Computed values

| formula | space group | functional | result |
|---|---|---|---|
| HfZrMoRh | F-43m | HSE06 | V/N 18 Å³/atom |
| TaVRu2 | P4/mmm | HSE12s | calculated E_gap 0.0 eV |